Computed values

Rb2TlZrOF5 (I4mm) was studied in r²SCAN, where its Rb 4p orbital occupancy per atom equals 6.0, its centre of gravity of the occupied Rb 4p states with respect to the top of the valence band equals -10.18 eV, its Tl 6s orbital occupancy per atom equals 1.8, its centre of gravity of the occupied Tl 6s states with respect to the top of the valence band equals -2.58 eV, its Tl 6p orbital occupancy per atom equals 0.5 and its centre of gravity of the occupied Tl 6p states with respect to the top of the valence band equals -3.74 eV.